Simulation summary

initially bare InP(110), after adsorbing 8.2 HCl per nm², removal of one surface atom as PCl3(g), 1.47 nm² cell by RPBE//r2SCAN+rVV10 (remark: not checked against measurements; a rebuilt layer, which a real surface needn't reach; an upper bound) => lowest-energy removal cost among the sites examined, any ligands taken off the surface 2.83 eV
hydroxylated MgO(111) with 13.1 of its 13.1 bridging OH groups per nm² replaced by Br, removal of one surface atom as MgBr2(g), cell area 0.92 nm² by RPBE//r2SCAN+rVV10 (remark: not checked against measurements; a rebuilt layer, which a real surface needn't reach; an upper bound) => lowest-energy removal cost among the sites examined, any ligands taken off the surface 1.24 eV
initially bare Si(100), with buckled dimers (p(2×2)), after adsorbing 6.8 I per nm², removal of one surface atom as SiI(g), 1.18 nm² cell by rev-vdW-DF2//r2SCAN+rVV10 (remark: not checked against measurements; an upper bound) => lowest-energy removal cost among the sites examined, any ligands taken off the surface 5.06 eV
initially bare GaAs(110), after adsorbing 6.7 HBr per nm², removal of one surface atom as GaBr(g), 1.35 nm² cell by RPBE//r2SCAN+rVV10 (remark: not checked against measurements; a rebuilt layer, which a real surface needn't reach; an upper bound) => lowest-energy removal cost among the sites examined, any ligands taken off the surface 0.83 eV
initially bare Ag(100), after adsorbing 3.0 O per nm², removal of one surface atom as Ag(g), 1.33 nm² cell by RPBE//r2SCAN+rVV10 (remark: not checked against measurements; an upper bound) => lowest-energy removal cost among the sites examined, any ligands taken off the surface 2.27 eV
4H-SiC(0001) with each top Si singly capped by H, 12.2 H per nm² of which are replaced by Br, removal of one surface atom as SiBr(g), cell area 0.98 nm² by HSE06//r2SCAN+rVV10 (remark: not checked against measurements; a rebuilt layer, which a real surface needn't reach; an upper bound; its electronic state is in doubt; on the hexagonally stacked one of this polytype's two terraces) => lowest-energy removal cost among the sites examined, any ligands taken off the surface 6.15 eV
TiSi2(C54)(001), rearranged from the bare surface, at 11.5 adsorbed S per nm², removal of one surface atom as SiS(g), cell area 1.57 nm² by rev-vdW-DF2//r2SCAN+rVV10 (remark: not checked against measurements; a rebuilt layer, which a real surface needn't reach; an upper bound) => lowest-energy removal cost among the sites examined, any ligands taken off the surface 2.75 eV
Rh(111) surface carrying 5.4 adsorbed bromine atoms per nm², with no termination before adsorption, removal of one surface atom as RhBr3(g), cell area 0.75 nm² by r2SCAN+rVV10 (remark: not checked against measurements; an upper bound; r2SCAN+rVV10's magnetism here may be an artefact) => lowest-energy removal cost among the sites examined, any ligands taken off the surface 8.77 eV
initially bare bixbyite Y2O3(111), after adsorbing 3.1 HBr per nm², removal of one surface atom as YBr3(g), 1.94 nm² cell by r2SCAN+rVV10 (remark: not checked against measurements; a rebuilt layer, which a real surface needn't reach; an upper bound) => lowest-energy removal cost among the sites examined, any ligands taken off the surface 7.95 eV
monolayer Cl-terminated Ge(111) (one Cl per top Ge atom) after uptake of a further 4.8 Cl atoms per nm², removal of one surface atom as GeCl4(g), cell area 1.25 nm² by rev-vdW-DF2//r2SCAN+rVV10 (remark: not checked against measurements; a rebuilt layer, which a real surface needn't reach; an upper bound) => lowest-energy removal cost among the sites examined, any ligands taken off the surface 1.96 eV
TiO2-terminated tetragonal SrTiO3 (001), originally clean, after adsorbing 7.4 HCl per square nanometre, removal of one surface atom as H2O(g), cell area 1.21 nm² by RPBE//r2SCAN+rVV10 (remark: not checked against measurements; a rebuilt layer, which a real surface needn't reach; an upper bound) => lowest-energy removal cost among the sites examined, any ligands taken off the surface 1.21 eV
restructured hexagonal La2O3(0001) surface, hydroxylated with OH groups, onto which 3.3 HF per nm² have been adsorbed, removal of one surface atom as LaF3(g), cell area 1.20 nm² by HSE06//r2SCAN+rVV10 (remark: not checked against measurements; a rebuilt layer, which a real surface needn't reach; an upper bound) => lowest-energy removal cost among the sites examined, any ligands taken off the surface 4.64 eV